DFT results

PBEsol run on (101)-oriented alpha-cristobalite SiO2 with 4.9 Q3 Si-OH surface sites per nm², band of the Si-O stretch of OH bonded to Si (mixed with the bend of OH bonded to Si; motion of the slab's own bonds; the lower in wavenumber of 2 such; one mode per cell) at the reacting site after the step Hf-O-H* + ZrCl4 → Hf-O-ZrCl3* + HCl (earlier: HfCl4 binds at O-H and loses Cl as HCl, then H2O replaces the grafted group's Cl with OH, releasing HCl (three times)), 1.6 nm² cell (remark: not checked against measurements; the product may have lower forms) finished: IR intensity per cell from the dynamic dipole normal to the surface = 64 km/mol